{"compound": "Co9AgSn2", "space_group": "P-3m1", "method": "PBEsol", "formation energy [eV/atom]": 0.2}